Calculated properties

We ran r²SCAN+U+rVV10 on FeSb(PO4)2 (P2_1/m) and found that its Bader partial charge averaged over Fe sites is 2.03 e, its Bader partial charge averaged over Sb sites is 2.13 e, its Bader partial charge averaged over P sites is 3.88 e and its Bader partial charge averaged over O sites is -1.49 e. We ran r2SCAN on La2Pd2Pt6P (Amm2) and found that its Bader partial charge averaged over La sites is 1.75 e, its Bader partial charge averaged over Pd sites is -0.16 e, its Bader partial charge averaged over Pt sites is -0.54 e and its Bader partial charge averaged over P sites is 0.09 e. We ran r2SCAN on κ-phase Hf9W4Co and found that its Bader partial charge averaged over Hf sites is 0.92 e, its Bader partial charge averaged over W sites is -1.48 e and its Bader partial charge averaged over Co sites is -2.39 e. When TiV3N4 (Pm-3m) is calculated with r2SCAN, the Bader partial charge averaged over Ti sites is 1.94 e, the Bader partial charge averaged over V sites is 1.67 e and the Bader partial charge averaged over N sites is -1.74 e. When In3PS3 (Pmn21) is calculated with r²SCAN+rVV10, the Bader partial charge averaged over In sites is 1.20 e, the Bader partial charge averaged over P sites is -0.97 e and the Bader partial charge averaged over S sites is -0.88 e. When Ba2Pd2Ga (C2/c) is calculated with r2SCAN, the Bader partial charge averaged over Ba sites is 1.14 e, the Bader partial charge averaged over Pd sites is -0.99 e and the Bader partial charge averaged over Ga sites is -0.29 e. We ran r2SCAN on BiPtF7 (P21/c) and found that its Bader partial charge averaged over Bi sites is 2.38 e, its Bader partial charge averaged over Pt sites is 2.07 e and its Bader partial charge averaged over F sites is -0.64 e. When KSn2VCl8 (P-1) is calculated with r²SCAN+U+rVV10, the Bader partial charge averaged over K sites is 0.88 e, the Bader partial charge averaged over Sn sites is 1.34 e, the Bader partial charge averaged over V sites is 1.76 e and the Bader partial charge averaged over Cl sites is -0.67 e. We ran r2SCAN on SrSi (Cmcm) and found that its Bader partial charge averaged over Sr sites is 1.29 e and its Bader partial charge averaged over Si sites is -1.29 e. We ran r2SCAN on Cr6AlGe (Pm-3) and found that its Bader partial charge averaged over Cr sites is 0.08 e, its Bader partial charge averaged over Al sites is 0.56 e and its Bader partial charge averaged over Ge sites is -1.03 e. When WRu2 (C2/m) is calculated with r2SCAN, the Bader partial charge averaged over W sites is 0.65 e and the Bader partial charge averaged over Ru sites is -0.33 e. We ran r2SCAN on Y6CuS5 (C2/m) and found that its Bader partial charge averaged over Y sites is 1.73 e, its Bader partial charge averaged over Cu sites is -2.14 e and its Bader partial charge averaged over S sites is -1.64 e. We ran r²SCAN+rVV10 on Ba6Se3SBr2 (C2/m) and found that its Bader partial charge averaged over Ba sites is 1.33 e, its Bader partial charge averaged over Se sites is -1.52 e, its Bader partial charge averaged over S sites is -1.57 e and its Bader partial charge averaged over Br sites is -0.92 e. We ran r2SCAN on Cr6RhIr5 (Immm) and found that its Bader partial charge averaged over Cr sites is 0.93 e, its Bader partial charge averaged over Rh sites is -0.67 e and its Bader partial charge averaged over Ir sites is -0.98 e. When CoGa2S4 (I-42m) is calculated with r2SCAN, the Bader partial charge averaged over Co sites is 0.94 e, the Bader partial charge averaged over Ga sites is 1.31 e and the Bader partial charge averaged over S sites is -0.89 e. When YMnNi4 (F-43m) is calculated with r2SCAN, the Bader partial charge averaged over Y sites is 1.58 e, the Bader partial charge averaged over Mn sites is 0.52 e and the Bader partial charge averaged over Ni sites is -0.52 e. When Sr4Sn2Se9 (Pbam) is calculated with r²SCAN+rVV10, the Bader partial charge averaged over Sr sites is 1.52 e, the Bader partial charge averaged over Sn sites is 1.30 e and the Bader partial charge averaged over Se sites is -0.96 e. When K4Rh3IrS8 (R-3m) is calculated with r2SCAN, the Bader partial charge averaged over K sites is 0.79 e, the Bader partial charge averaged over Rh sites is 0.59 e, the Bader partial charge averaged over Ir sites is 0.58 e and the Bader partial charge averaged over S sites is -0.69 e. We ran r2SCAN on Sr2AuZn4Ge3 (P-4m2) and found that its Bader partial charge averaged over Sr sites is 1.39 e, its Bader partial charge averaged over Au sites is -0.92 e, its Bader partial charge averaged over Zn sites is 0.12 e and its Bader partial charge averaged over Ge sites is -0.78 e. When MnGa2Br6Cl2 (C2/m) is calculated with r²SCAN+U+rVV10, the Bader partial charge averaged over Mn sites is 1.40 e, the Bader partial charge averaged over Ga sites is 1.46 e, the Bader partial charge averaged over Br sites is -0.51 e and the Bader partial charge averaged over Cl sites is -0.64 e. We ran r2SCAN on HfCu6Al6 (Immm) and found that its Bader partial charge averaged over Hf sites is 1.30 e, its Bader partial charge averaged over Cu sites is -1.17 e and its Bader partial charge averaged over Al sites is 0.95 e. We ran r2SCAN on Hf2Co3Si4 (Cmce) and found that its Bader partial charge averaged over Hf sites is 1.61 e, its Bader partial charge averaged over Co sites is -0.78 e and its Bader partial charge averaged over Si sites is -0.22 e. When Zr3NiRh2Ga3 (P-62m) is calculated with r2SCAN, the Bader partial charge averaged over Zr sites is 1.63 e, the Bader partial charge averaged over Ni sites is -0.91 e, the Bader partial charge averaged over Rh sites is -1.64 e and the Bader partial charge averaged over Ga sites is -0.23 e. When ordered Tl2Ge0.5Si0.5Se3 (P1) is calculated with r²SCAN+rVV10, the Bader partial charge averaged over Tl sites is 0.57 e, the Bader partial charge averaged over Ge sites is 1.00 e, the Bader partial charge averaged over Si sites is 2.21 e and the Bader partial charge averaged over Se sites is -0.92 e. We ran r2SCAN on CeYSeS (R3m) and found that its Bader partial charge averaged over Ce sites is 1.45 e, its Bader partial charge averaged over Y sites is 1.76 e, its Bader partial charge averaged over Se sites is -1.50 e and its Bader partial charge averaged over S sites is -1.71 e. When SrMgZn2Ge2 (P-3m1) is calculated with r2SCAN, the Bader partial charge averaged over Sr sites is 1.37 e, the Bader partial charge averaged over Mg sites is 1.61 e, the Bader partial charge averaged over Zn sites is -0.19 e and the Bader partial charge averaged over Ge sites is -1.30 e. We ran r2SCAN on W2O3(PO4)2 (P2_1/m) and found that its Bader partial charge averaged over W sites is 3.17 e, its Bader partial charge averaged over P sites is 3.92 e and its Bader partial charge averaged over O sites is -1.29 e. When Ni2Zn3Sn2 (P6_3/mmc) is calculated with r2SCAN, the Bader partial charge averaged over Ni sites is -0.52 e, the Bader partial charge averaged over Zn sites is 0.15 e and the Bader partial charge averaged over Sn sites is 0.29 e. We ran r2SCAN on Cr2Ni9Ga (P4/mmm) and found that its Bader partial charge averaged over Cr sites is 0.85 e, its Bader partial charge averaged over Ni sites is -0.24 e and its Bader partial charge averaged over Ga sites is 0.44 e. We ran r2SCAN on CeRh3 (Pm-3m) and found that its Bader partial charge averaged over Ce sites is 1.37 e and its Bader partial charge averaged over Rh sites is -0.46 e. When Cs2Rb3AgCl6 (C2/m) is calculated with r²SCAN+rVV10, the Bader partial charge averaged over Cs sites is 0.85 e, the Bader partial charge averaged over Rb sites is 0.85 e, the Bader partial charge averaged over Ag sites is 0.59 e and the Bader partial charge averaged over Cl sites is -0.81 e. We ran r2SCAN on mullite-type Bi2Ga4O9 and found that its Bader partial charge averaged over Bi sites is 1.93 e, its Bader partial charge averaged over Ga sites is 1.99 e and its Bader partial charge averaged over O sites is -1.31 e.